DFT results

According to HISS, V_N near the SiO2/GaN(1-100) interface (0.5 Å into the GaN from interface 1) (remark: one site in one model; shallow levels aren't counted; the defect moves or rebonds away from this site; includes a wider rearrangement of the stack; the carrier is trapped on other atoms nearby) has an equilibrium charge state with EF = E_VBM of GaN of 3 e and a thermodynamically stable charge state at EF = E_CBM in GaN of -1 e. At the HISS level, V_O near the Al2O3/GaN(0001) interface (1.1 Å into the amorphous Al2O3 from interface 2, the N face, (000-1), of GaN against Al2O3, at a site bonded to 3 Al) (remark: one site in one model; shallow levels aren't counted; a nearby site is lower; a lower state of another sort isn't counted; the defect moves or rebonds away from this site; a lower structure may be missing) shows an equilibrium charge state with EF = E_VBM of GaN of 2 e and a thermodynamically stable charge state at EF = E_CBM in GaN of 0.00 e.